DFT results

trigonal N1 O2 Ti6 (space group P-31m, No. 162), (11-20) surface plane, 10.2 Å film; MACE-MPA-0 (machine-learned potential); E_surf 2.21 J m⁻²
tetragonal Cd3 Se4 Sn1 (space group I-42m, No. 121), Li(Sn), 1 in 4; DFT-HSE06 (remark: doubtful: a missing or small moment may come from starting with too little spin, or none); theoretical maximum bandgap in the neighbourhood of the Fermi energy 1.179 eV; net magnetic moment of the simulation cell (spin only) 0.000 Bohr magnetons; largest atomic spin magnetic moment 0.000 Bohr magnetons
monoclinic ordered Cs2SnBr1.5Cl0.5I2 (space group C2/m, No. 12); B1WC; theoretical electronic band gap 1.96 eV
AlB5N6 (space group P-62m); GW (G0W0 from r2SCAN); theoretical electronic band gap 5.61 eV
Y2ScN3 (space group P-3m1), La substituting for Y, 1 in 18; DFT-HSE06; theoretical maximum bandgap in the neighbourhood of the Fermi energy 0.980 eV; theoretical energy of the lowest unoccupied state relative to the highest occupied state 0.980 eV
hexagonal In1 Pd1 Sr1 (space group P-62m, No. 189); r2SCAN+D3(BJ)-ATM (remark: doubtful); average DOS within approximately ±0.2 eV of the Fermi level 0.507 states/eV per atom
orthorhombic Au5 Cu6 Ni1 (space group Cmmm, No. 65), (010) surface plane, 11.7 Å film; HISS (remark: doubtful: it includes the strain energy of another functional's geometry); E_surf 1.20 J m⁻²
CdZn2Se2Te (space group P3m1), (11-20) surface, 8.4 Å film; SCAN+rVV10; IP 5.80 eV
tetragonal C1 Hf3 N2 Nb1 (space group I4mm, No. 107); DFT-r2SCAN; average DOS within approximately ±0.2 eV of the Fermi level 0.360 states/eV per atom
Pd2Te3 (space group P-3m1), (10-10) surface, 14.2 Å film; DFT-PBEsol; average DOS within approximately ±0.2 eV of the Fermi level 0.425 states/eV per atom
monoclinic Mg1 Pb3 S3 Se1 (space group Cm, No. 8), (010) surface plane, 6.1 Å film; DFT-r2SCAN; E_surf 0.56 J m⁻²
Ni2AuIn2 (space group P4/mbm), (101) surface, 12.0 Å film; DFT-PBEsol; work function 4.42 eV
Mg5Bi (space group P-62m), (10-10) surface, 4.8 Å film; DFT-PBEsol; work function 3.57 eV
orthorhombic Ag2 Ge1 S4 Sr1 (space group I222, No. 23); DFT-r2SCAN; V/N 22.6 Å3/atom
orthorhombic As1 Ga3 N1 P1 (space group Imm2, No. 44), (010) surface plane, 5.5 Å film; DFT-PBEsol; E_surf 0.86 J m⁻²
tetragonal Ga1 Mn1 Sn1 (space group I4/mmm, No. 139), (001) surface plane, 12.2 Å film; DFT-r2SCAN (remark: doubtful); E_surf 0.70 J m⁻²
MgZn3Ge2O8 (space group R-3m); DFT-PBEsol; V/N 10.3 Å3/atom
Pd3 Pt2 Zn2, film with its surfaces parallel to the (100) planes, about 13 Å thick (on the ordered crystal's own axes); DFT-r2SCAN; average DOS within approximately ±0.2 eV of the Fermi level 0.739 states/eV per atom
A15 V3Si, Cr(V), 16.7% Cr; DFT-PBEsol; average DOS within approximately ±0.4 eV of the Fermi level 1.115 states/eV per atom
trigonal Ag2 Co5 Ni3 (space group P3m1, No. 156); PET-OMat-S (machine-learned potential); Hill-averaged shear modulus GH 62.57 GPa; E_VRH 166.3 GPa; C11 277.2 GPa; C12 140.0 GPa; C13 88.79 GPa; C33 274.6 GPa
tetragonal Al1 Ga1 N1 P1 (space group P-4m2, No. 115); TM; average DOS within approximately ±0.4 eV of the Fermi level 0.105 states/eV per atom
trigonal Pt2 Ru1 Sc3 (space group P-3m1, No. 164); DFT-PBEsol; average DOS within approximately ±0.2 eV of the Fermi level 0.607 states/eV per atom
F3 O1 V1, atomically thin sheet; DFT-HSE06; theoretical maximum bandgap in the neighbourhood of the Fermi energy 5.725 eV; theoretical energy of the lowest unoccupied state relative to the highest occupied state 5.725 eV
monoclinic Cu2 Ga7 Sr3 (space group C2/m, No. 12), (100) surface plane, 9.1 Å film; DFT-PBEsol; average DOS within approximately ±0.2 eV of the Fermi level 0.454 states/eV per atom